Q: What does PET-OMat-S (machine-learned potential) give for rhombohedral HfTiCo2Sb2 in R3m, #160?
A: The mean atomic volume is 17.9 A^3/atom.

Task: estimate the HSE06@PBE result for a 2D slab of ordered GaTe0.5S0.5 (remark: doubtful).
Answer: CBM depth below vacuum 4.38 eV

Task: estimate the PET-OMat-S (machine-learned potential) result for the (010) surface plane of orthorhombic CoCuGaAs in Pmn2_1, #31 (11.5 Å thick).
Answer: surface energy per unit area 1.38 J/m²

Q: What does rev-vdW-DF2 give for a 2D slab of monoclinic ordered W0.5Mo0.5O3 in Pm, #6 (1 ML)?
A: The calculated bandgap is 1.16 eV.